Computed values

LiAl(IO3)4 [P-1] | r2SCAN+rVV10 | electron effective mass m*: 1.30 m_e
K2NaNbOF5 [I4mm] | r²SCAN | electron effective mass m*: 21.00 m_e
TiVO4 [I41md] | r2SCAN+U | electron effective mass m*: 2.60 m_e
Ca4PCl5 [C2/m] | r2SCAN+rVV10 | electron effective mass m*: 0.57 m_e